We ran PBEsol ΔSCF on r2SCAN+rVV10 geometries on a Cl atom (in Cl4W; bonded to W) of the adsorbed product of the step O-H* + WCl5 → O-WCl4* + HCl on (-111)-oriented monoclinic HfO2 after surface hydroxylation (2.3 × 10¹⁴ terminal and 2.3 × 10¹⁴ bridging OH groups/cm²) (coverage 0.76 × 10¹⁴ cm⁻²) (remark: its lab check passed, but had no case like this; the product may have lower forms) and found that its Cl 2p3/2 BE (vs. E_vac of the adsorbate-free surface, one-point calibration to experiment) is 203.49 eV.